Q: What does r²SCAN give for a Ga atom (bonded to 5 O; 3.21 Å from the defect) at an O vacancy (charge +2; the missing O was bonded to 2 In and 1 Zn; nearest metals In at 2.2 Å, Zn at 2.3 Å, In at 2.4 Å, Ga at 3.2 Å and In at 3.5 Å) in low-density amorphous InGaZnO4 (4.75 g/cm³) (remark: not checked against measurements; a learned potential made the glass; includes a lasting rearrangement of the glass; without the cell's charged background, about 0.2 eV higher per unit of positive charge; with the core hole its sign may differ)?
A: The Ga 1s XPS binding energy shift (initial-state approximation) referenced to the mean of all Ga sites in the defect-free film is 0.45 eV and the defect-induced initial-state shift in the Ga 1s binding energy of the same atom is 0.31 eV.